Computed values

compound	system	theory	remark	shortest bond from adsorbate Ru to surface Al [Å]	largest change in Ru-C bond length on adsorption [Å]	largest change in C-C bond length on adsorption [Å]
RuCp2 adsorbed on fluorinated α-Al2O3(0001), with 5.1 terminal F and 5.1 bridging F per nm²	coverage 0.73 per nm², intact	r2SCAN+rVV10	a bond of the surface opens	2.55	0.038	0.019